Simulation summary

crystal	functional	remark	refractive index at 633 nm
amorphous Ga87Zn7Sn6 oxide	r2SCAN with HSE06's shift	a learned potential made the glass	1.906
amorphous tin gallium indium oxide (Ga/(Sn+Ga+In) = 0.35, In/(Sn+Ga+In) = 0.28)	r2SCAN with HSE06's shift	a learned potential made the glass	2.052
a-Sn0.55Ge0.28Zn0.17Ox	r2SCAN with HSE06's shift	a learned potential made the glass	1.955
a-Si0.64C0.29O0.07 (2.610 g/cm3)	r2SCAN with HSE06's shift	a learned potential made the glass; this method failed a lab check: refractive index	3.371
a-In0.59Sn0.24Ge0.17Ox	r2SCAN with HSE06's shift	a learned potential made the glass	2.078
amorphous silicon-carbon-nitrogen (77 at.% Si, 15 at.% C and 8 at.% N, 2.484 g/cm3)	r2SCAN with HSE06's shift	a learned potential made the glass; this method failed a lab check: refractive index	3.621
amorphous zinc indium oxide (In/(Zn+In) = 0.37)	r2SCAN with HSE06's shift	a learned potential made the glass	2.157
amorphous B45Si39H16 at 1.946 g/cm³	r2SCAN with HSE06's shift	a learned potential made the glass; this method failed a lab check: refractive index	3.304